Simulation summary

With r2SCAN+rVV10 on rev-vdW-DF2 geometries, we obtain for an ordered monolayer of the carboxylic acid C13H26O2 (R-COOH → RCOO* + ½ H2, R = dodecyl) on clean Ta(110) (3.72 molecules/nm², 2 per cell) (remark: not checked against measurements) a work function of the bare surface of 5.01 eV.
Calculations on the reaction SiH2F* → SiH2* + F* on Si-terminated IrSi(011) (axes b < a < c) with RPBE//rev-vdW-DF2 (remark: the saddle has no imaginary mode on a rigid slab) yield a forward barrier E_a,fwd, referenced to the adsorbed reactant of 0.43 eV.